Calculated properties

slab model of the orthorhombic Pca21 HfO₂ (011) surface (free-standing, 8 cation layers), polar axis along c, 3 O replaced by NH on each surface per 37 Å² cell / HSE06 on r²SCAN+rVV10 geometries (remark: not checked against measurements; the bare film is only metastable; it may have no barrier to the lower form; sensitive to the arrangement of H; only metastable) / change in ionisation energy from the bare film (from the bulk band edge, mean of both faces) -1.05 eV
vacuum-separated ZrO₂ (100) slab containing 6 cation planes and constructed from the antipolar orthorhombic structure (space group Pbca), Miller indices referred to a 10.1 × 5.3 × 5.1 Å cell, 1 HCl adsorbed per 27 Å² surface cell on each side / r²SCAN+rVV10 (remark: not checked against measurements; the bare film is only metastable; sensitive to the arrangement of H) / change in ionisation energy from the bare film (from the bulk band edge, mean of both faces) 0.63 eV